Computed values

wurtzite Al0.67Sc0.33N with Ga on 33.3% of the cation sites, stress-free, one quasi-random Sc16Al16Ga16N48 cell by GGA-PBEsol (remark: the same calculation in r2SCAN+rVV10 missed its lab check) => optical permittivity perpendicular to c 5.80, optical permittivity along c 6.05
Sr-Ti co-doped wurtzite AlN with 8.33% Sr and 8.33% Ti on the cation sites, no applied stress, one SQS realization with cell contents Al₄₀Sr₄Ti₄N₄₈ by r²SCAN (remark: the same calculation in r2SCAN+rVV10 missed its lab check) => optical permittivity perpendicular to c 4.81, optical permittivity along c 5.06
Ca-Sn co-doped wurtzite GaN with 12.5% Ca and 12.5% Sn on the cation sites, no applied stress, one SQS realization with cell contents Ga₃₆Ca₆Sn₆N₄₈ by r2SCAN+rVV10 (remark: this method missed its lab check) => optical permittivity perpendicular to c 5.89, optical permittivity along c 6.06
wurtzite ZnO with Mg on 33.3% of the cation sites, (0001) film at +1% biaxial strain, one quasi-random Zn32Mg16O48 cell by r2SCAN+rVV10 (remark: this method missed its lab check) => optical permittivity perpendicular to c 3.67, optical permittivity along c 3.72
wurtzite AlN containing 33.3 at.% yttrium relative to total cations, (0001) film, +3% biaxial strain, one Al₃₂Y₁₆N₄₈ SQS by r²SCAN (remark: the same calculation in r2SCAN+rVV10 missed its lab check) => optical permittivity perpendicular to c 5.19, optical permittivity along c 5.27
wurtzite GaN containing 37.5 at.% scandium relative to total cations, no applied stress, one SQS realization with cell contents Ga₃₀Sc₁₈N₄₈ by r2SCAN+rVV10 (remark: this method missed its lab check) => optical permittivity perpendicular to c 5.79, optical permittivity along c 5.97
wurtzite GaN with Be on 8.33% of the cation sites and Zr on 8.33% of the cation sites, stress-free, one quasi-random Ga40Be4Zr4N48 cell by GGA-PBEsol (remark: the same calculation in r2SCAN+rVV10 missed its lab check) => optical permittivity perpendicular to c 6.15, optical permittivity along c 6.39
wurtzite AlN containing 16.7 at.% boron relative to total cations, (0001) film, +2% biaxial strain, one Al₄₀B₈N₄₈ SQS by GGA-PBEsol (remark: the same calculation in r2SCAN+rVV10 missed its lab check) => optical permittivity perpendicular to c 4.77, optical permittivity along c 4.91
wurtzite Al0.75Sc0.25N with O on 6.25% of the anion sites and compensating vacancies on 2.08% of the cation sites, (0001) film at -1% biaxial strain, one quasi-random Al35Sc12N45O3 cell by LDA (remark: the same calculation in r2SCAN+rVV10 missed its lab check) => optical permittivity perpendicular to c 4.99, optical permittivity along c 5.18
oxygen-doped wurtzite Al₀.₇₅Sc₀.₂₅N (6.25% of the anion sites) with 2.08% compensating cation vacancies, no applied stress, one SQS realization with cell contents Al₃₅Sc₁₂N₄₅O₃ by LDA (remark: the same calculation in r2SCAN+rVV10 missed its lab check) => optical permittivity perpendicular to c 5.00, optical permittivity along c 5.20
B-Gd co-doped wurtzite AlN with 4.17% B and 4.17% Gd on the cation sites, no applied stress, one SQS realization with cell contents Al₄₄B₂Gd₂N₄₈ by r²SCAN (remark: the same calculation in r2SCAN+rVV10 missed its lab check) => optical permittivity perpendicular to c 4.40, optical permittivity along c 4.55
wurtzite ZnO with Ca on 8.33% of the cation sites, stress-free, one quasi-random Zn44Ca4O48 cell by LDA (remark: the same calculation in r2SCAN+rVV10 missed its lab check) => optical permittivity perpendicular to c 4.72, optical permittivity along c 4.80